Computed values

## amorphous In-Zn-O with In:Zn = 5:1, O atom (bonded to 3 In and 1 Zn; 2.60 Å from the defect) at an O vacancy holding two H (charge 0; as two H on metals; the missing O was bonded to 3 In; nearest metals In at 2.0 Å, In at 2.3 Å, In at 2.5 Å, Zn at 2.9 Å and In at 3.4 Å)
HSE06 on r2SCAN geometries results
remark: such values missed their lab check; a learned potential made the glass
¹⁷O quadrupole coupling C_Q (eQV_zz/h): 1.05 MHz

## substitutional carbon (C_O) with additional hydrogen near the a-HfO2/a-InGa3Zn2O8 heterointerface, 0.1 Å from interface 1 on the amorphous HfO2 side
HISS results
remark: one site in one model; includes a wider rearrangement of the stack; its depth differs with its charge; the passivant doesn't stay bonded at the defect; not checked against measurements
energy required to remove the H atom to a free neutral atom at fixed defect charge +3: 3.38 eV

## ZrSiO4 [I41/amd], Au on Zr's site
HSE06 results
zero-phonon line for electron capture in charge state -1: 3.83 eV
dFC (electron capture, initial charge state -1): 1.24 eV
mean phonon energy of the q → q − 1 electron-capture transition with q = -1: 87 meV
lower-bound Huang-Rhys factor for capture of an electron by the defect with charge -1: 14.3
classical activation energy for non-radiative electron capture by a centre of charge -1: 1.34 eV
photoluminescence peak energy for radiative recombination of a conduction-band electron with the defect in charge state -1: 2.58 eV

## AlF2I on Al-terminated ZrAl3(110) with the ZrAl₃-type (D0₂₃) structure
detailed balance with unit sticking on RPBE//rev-vdW-DF2 results
remark: the same calculation in rev-vdW-DF2 missed its lab check on binding energies
log10 k_des(200 °C) in s⁻¹: 0.1
log10 k_des(300 °C) in s⁻¹: 3.1
log10 k_des(400 °C) in s⁻¹: 5.2

## clean Si(100)-p(2×2) surface with asymmetric dimers, surface Si atom (bonded to 3 Si, and to O of the adsorbate; 0.4 Å below the adsorbate-free surface's top heavy atom; one of 2 alike) beside intact adsorbed MoO2Cl2, adsorbate coverage of 0.85 per nm²
r2SCAN ΔSCF on r2SCAN+rVV10 geometries results
remark: its lab check passed, but had no case like this; at best metastable, as a reacted form is lower
EB(Si 2p3/2) (adsorbate-free surface E_vac = 0, calibrated to one experimental line): 105.07 eV
Si 2p3/2 binding energy shift relative to the substrate peak: 0.82 eV
initial-state term of ΔEB(Si 2p3/2) relative to the substrate line: 0.66 eV
core-hole screening contribution to the Si 2p3/2 BE shift relative to the substrate signal: 0.16 eV

## wurtzite BeO [P63mc], interstitial Hf, in the lowest form on its migration path
PBEsol results
remark: a rival form or path lies close; not checked against measurements
relaxation volume at charge +2, Fermi level at the top of the valence band: 24.6 Å3
trace of the relaxation volume tensor for q = +2, EF at the CBM: 40.0 Å3

## non-crystalline In–Ga–Zn oxide with [In]:[Ga]:[Zn] = 3:1:2, O atom (bonded to 1 In, 1 Ga and 2 Zn; 3.20 Å from the defect) at an O vacancy (charge +2; the missing O was bonded to 2 In, 1 Ga and 1 Zn; nearest metals In at 2.0 Å, Ga at 2.1 Å, In at 2.6 Å, Zn at 2.8 Å and Zn at 3.2 Å)
LAK on r2SCAN geometries results
remark: such values missed their lab check; a learned potential made the glass; includes a lasting rearrangement of the glass; the sign means little, as η is near 1
¹⁷O quadrupole coupling C_Q (eQV_zz/h): 1.63 MHz

## F diffusion along the Σ11 (113)[1-10] symmetric tilt grain boundary in bcc Mo
PBEsol results
remark: the same calculation in r2SCAN missed its lab check
F_i migration barrier, [1-10] direction: 0.38 eV
F_i migration barrier, [33-2] direction: 2.48 eV

## HfZrO4 [Pc], W on Hf's site, polar orthorhombic phase, Hf and Zr in alternate (001) planes, charge +1, spin 1/2, about C1 symmetry, nucleus: O with 1 W at 2.00 Å, 2 Zr at 2.16 to 2.27 Å and 1 Hf at 2.37 Å, 2.0 Å from the atom with the most spin
HSE06 results
¹⁷O Fermi contact term: 2.01 MHz
anisotropic part b of the ¹⁷O hyperfine interaction (A∥ = a_iso + 2b): -4.25 MHz
electric quadrupole interaction constant eQV_zz/h of O-17: -2.77 MHz
asymmetry parameter η: 0.83
Voronoi spin population of the atom: 0.025 electrons
net p-electron spin within the atom's projector augmented-wave sphere: 0.002 electrons

## Al on Hf's site in a stack of monoclinic HfO2(010) between Mo(110) electrodes, within the monoclinic HfO2 layer, d = 8.2 Å from the electrode's outermost plane, interface 1, 7 O neighbours, 9.4×10¹³ cm^-2
r²SCAN results
remark: one site in one model
charge state at the electrode Fermi level: -1 e
Bader electrons gained by the electrode from the defect: -0.24
net Bader charge of the Al atom: 2.59 e
minimum bond length at the Al atom (Al–O bond): 1.830 Å

## PtAl2 [Fm-3m], fluorite-type structure, in shear on (111) along [11-2], other stresses relaxed
r²SCAN results
remark: past the first instability in r2SCAN
strain perpendicular to the slip plane at a shear strain of 17.5%: -3.6 %
strain perpendicular to the slip plane at a shear strain of 21%: -5.4 %
strain perpendicular to the slip plane at a shear strain of 24.5%: -7.3 %
strain perpendicular to the slip plane at a shear strain of 28%: -9.4 %
strain perpendicular to the slip plane at a shear strain of 31.5%: -11.0 %
strain perpendicular to the slip plane at a shear strain of 33%: -12.0 %

## TaN(100) (cubic, clean, distorted), C atom (in C6H18N3Sn; bonded to 3 H and N; one of 6 alike) of reacted Sn(NMe2)4 (split into C6H18N3Sn (on Ta) and C2H6N (on Ta)), adsorbate coverage of 0.65 per nm²
r2SCAN+rVV10 results
remark: the thin slab distorts; the surface is metastable, as it has a lower form; other products may be lower
shortest C-H bond distance: 1.09 Å
longest C-H bond distance: 1.10 Å
bond distance R(C–N): 1.48 Å
height z (z = 0 at the top heavy atom of the adsorbate-free surface): 2.3 Å

## the reaction HCOOH* → CHOH* + O* on Ru(10-15) precovered with 2.2 tmm per nm², 1.35 nm² cell, tmm: trimethylenemethane
rev-vdW-DF2 results
remark: this method missed its lab check on clean surfaces' barriers; the layer rearranges into a lower form than its reference; the layer has a lower arrangement that the search missed; counts from the reactant's rearranged layer; the search may have missed a lower arrangement of the layer
reverse reaction barrier with respect to separately adsorbed products: 1.46 eV

## AlOF in the amorphous phase, ligand transfer F* + AlH(CH3)2 → H* + AlF(CH3)2, which hands H to a top Al atom (originally bonded to 4 F and 2 O), surface unit cell of 1.39 nm²
r2SCAN+rVV10 results
remark: one site of one small amorphous model; the starting site has a lower form
zero-point correction to the adsorption energy before reaction: 0.11 eV

## amorphous HfO2 on amorphous InGaZnO4, O atom (bonded to 1 Si at 1.66 Å, 1 Ga at 1.89 Å and 1 Zn at 1.99 Å; bonded to the added Si; 4.6 Å into the amorphous InGaZnO4 from the interface) at Si on Ga's site with added H (charge +2; 2.6 Å into the amorphous InGaZnO4 from the interface) in a stack
HSE06 results
remark: one small model of the interface; includes a wider rearrangement of the stack
ground-state IAO charge of O: -0.95 e

## YF3(010) with a single extra YF3 formula unit, reaction Y(hfac)* + 2 F* → YF2(hfac)(g) at the added Y atom (originally bonded to 6 F), surface unit cell of 1.66 nm²
rev-vdW-DF2//r2SCAN+rVV10 results
remark: not checked against measurements
desorption energy of the etching product: 2.67 eV